We ran transition-state theory on optB88-vdW//r2SCAN+rVV10 on tetrakis(ethylmethylamido)hafnium adsorbed on a-SiO2 (F coverage: 4.1 nm⁻²) (1.45 nm² supercell, gas pressure 10 Pa) (remark: not checked against measurements; one patch of a glass that a learned potential made; the slab has a lower form) and found that its common logarithm of the fraction of sites occupied by the intact molecule at equilibrium at 250 °C, disregarding reactions is -4.5.